Simulation summary

RhPtNi<sub>2</sub>Ge<sub>2</sub> (space group P4mm), point defect Rh<sub>Ni</sub><sup>0</sup>, 24-atom cell, from the pure elements by r2SCAN meta-GGA => defect formation energy 0.30 eV
Bi10Te3 (space group R-3m), neutral Bi-on-Te antisite (6-fold site), 52-atom cell, Bi-rich by rVV10 => defect formation energy 0.36 eV